First-principles data

According to PBEsol, a (112̄0)-oriented trigonal In₃PAsSb surface (space group P3m1, #156) (4.4 Å film) has an ionization potential of 5.09 eV.